When gaseous VH(NHMe)3 (name: hydridotris(methylamido)vanadium) is calculated with ωB97X-D3(BJ), the Hirshfeld charge of the vanadium atom is 0.39 e, the Hirshfeld (stockholder) charge of the terminal H directly attached to the central V is -0.15 e, the least positive Hirshfeld charge on one methylamido ligand is -0.09 e, the most positive Hirshfeld charge on one methylamido ligand is -0.06 e, the net Hirshfeld spin population at the V site is 1.00 and the Hirshfeld atomic spin population of the lone hydrogen atom on the central vanadium is -0.01.
We ran ωB97X-D3(BJ) on gaseous V(NtBu)I3 (name: (tert-butylimido)triiodovanadium) and found that its Hirshfeld charge of the vanadium atom is 0.21 e, its Hirshfeld charge on the NtBu ligand is 0.03 e and its net charge on each I atom from Hirshfeld population analysis is -0.08 e.